DFT results

crystal & space group & system & functional & remark & result \\
\hline
Mo$_{2}$NbSi$_{8}$W & P4/mmm, no. 123 & - & r²SCAN+SOC & - & density of states within about 0.4 eV of the Fermi level 0.185 states/eV per atom \\
AuGaMg & F-43m, no. 216 & - & SCAN & - & density of states within about 0.4 eV of the Fermi level 0.368 states/eV per atom \\
C$_{3}$GeMoTi & P3m1, no. 156 & -1.6% biaxial strain in the (0001) plane & HISS & - & density of states within about 0.4 eV of the Fermi level 0.086 states/eV per atom; energy relative to the unstrained cell 9.592 meV/atom; mean in-plane stress, positive in tension -7.831 GPa \\
P$_{2}$ReV & P-3m1, no. 164 & - & r²SCAN & - & density of states within about 0.4 eV of the Fermi level 0.480 states/eV per atom; highest zone-centre vibration of the computed cell 458.5 cm⁻¹ \\
AsBi$_{3}$Hg$_{2}$Sn$_{2}$ & C2, no. 5 & - & TASK & - & density of states within about 0.4 eV of the Fermi level 0.089 states/eV per atom \\
C$_{6}$Nb$_{3}$Ta$_{2}$W & P3m1, no. 156 & - & PBEsol & - & density of states within about 0.4 eV of the Fermi level 0.372 states/eV per atom; shear modulus (Hill average) 220.0 GPa; Young's modulus (Hill average) 542.9 GPa; elastic constant C11 614.5 GPa; elastic constant C12 180.9 GPa; elastic constant C13 223.3 GPa \\
GeLiRh$_{2}$ & Immm, no. 71 & - & TM & - & density of states within about 0.4 eV of the Fermi level 0.273 states/eV per atom \\
WC-type zirconium monosulfide & - & - & OFR2 & - & density of states within about 0.4 eV of the Fermi level 0.182 states/eV per atom \\
In$_{6}$Sc$_{4}$TiZr & I4/mmm, no. 139 & - & HSE06 & - & density of states within about 0.4 eV of the Fermi level 0.419 states/eV per atom; spin polarisation near the Fermi level 17.22 %; largest spin moment on one atom 1.256 μB \\
AgAuGaY & Imm2, no. 44 & - & r²SCAN & - & density of states within about 0.4 eV of the Fermi level 0.342 states/eV per atom; highest zone-centre vibration of the computed cell 178.5 cm⁻¹ \\
LaYBi2 & C2/m & - & WC & - & density of states within about 0.4 eV of the Fermi level 0.191 states/eV per atom \\
Ru3ZnSiGe & I4/mmm & - & PBEsol & - & density of states within about 0.4 eV of the Fermi level 0.612 states/eV per atom; shear modulus (Hill average) 86.96 GPa; Young's modulus (Hill average) 231.8 GPa; highest zone-centre vibration of the computed cell 327.6 cm⁻¹; Poisson's ratio (Hill average) 0.333; longitudinal speed of sound in a polycrystal 5.897 km/s \\
CdMnSn & P4/nmm, no. 129 & - & rVV10 & not the ground state & density of states within about 0.4 eV of the Fermi level 0.730 states/eV per atom; largest spin moment on one atom 3.337 μB \\
MnO$_{6}$Pt$_{3}$ & Cmmm, no. 65 & - & PBEsol & not the ground state & density of states within about 0.4 eV of the Fermi level 0.250 states/eV per atom; spin polarisation near the Fermi level 2.45 %; largest spin moment on one atom 4.192 μB \\
AuIn$_{4}$Sb$_{5}$ & Imm2, no. 44 & - & PBEsol & - & density of states within about 0.4 eV of the Fermi level 0.417 states/eV per atom \\
TaVB4 & P6/mmm & 1 + 1 superlattice & rSCAN & - & density of states within about 0.4 eV of the Fermi level 0.381 states/eV per atom \\
N$_{6}$Ta$_{4}$VZr & P-6, no. 174 & on the lattice of Ta4NbVN6 & rMS-RPBEl & - & density of states within about 0.4 eV of the Fermi level 0.163 states/eV per atom \\
Al$_{3}$CuLa & Fmm2, no. 42 & - & PBEsol & - & density of states within about 0.4 eV of the Fermi level 0.307 states/eV per atom; highest zone-centre vibration of the computed cell 341.5 cm⁻¹ \\
LaFe2Ge & R-3m & - & PBEsol & doubtful: it relaxed to a cell whose proportions differ from the given one's by over 8% & density of states within about 0.4 eV of the Fermi level 0.841 states/eV per atom; spin polarisation near the Fermi level -6.19 %; highest zone-centre vibration of the computed cell 309.8 cm⁻¹; largest spin moment on one atom 1.420 μB \\
Au$_{4}$Rh$_{3}$Ru & C222, no. 21 & - & r²SCAN & - & density of states within about 0.4 eV of the Fermi level 1.304 states/eV per atom; shear modulus (Hill average) 56.34 GPa; Young's modulus (Hill average) 155.4 GPa; highest zone-centre vibration of the computed cell 201.5 cm⁻¹; energy of mixing from RhAu and RuAu in the I41/amd structure 37.56 meV/atom; Poisson's ratio (Hill average) 0.379 \\
NbPt$_{4}$Zn$_{3}$ & I4/mmm, no. 139 & - & r²SCAN & - & density of states within about 0.4 eV of the Fermi level 0.560 states/eV per atom; highest zone-centre vibration of the computed cell 226.3 cm⁻¹; energy of mixing from NbPt and ZnPt in the P4/mmm structure 152.0 meV/atom \\
N$_{3}$NbTiZr & P6$_{3}$22, no. 182 & - & PBEsol & - & density of states within about 0.4 eV of the Fermi level 0.532 states/eV per atom; shear modulus (Hill average) 155.0 GPa; Young's modulus (Hill average) 391.8 GPa; elastic constant C11 453.3 GPa; elastic constant C12 151.6 GPa; elastic constant C13 178.4 GPa \\
Co$_{4}$Ge$_{5}$Si$_{3}$ & P-43m, no. 215 & - & optB88-vdW & - & density of states within about 0.4 eV of the Fermi level 0.466 states/eV per atom \\
AgCuP & F-43m, no. 216 & - & HSE06 & - & density of states within about 0.4 eV of the Fermi level 0.362 states/eV per atom; highest zone-centre vibration of the computed cell 273.1 cm⁻¹; energy of mixing from Cu2P and Ag2P in the Fm-3m structure 77.10 meV/atom \\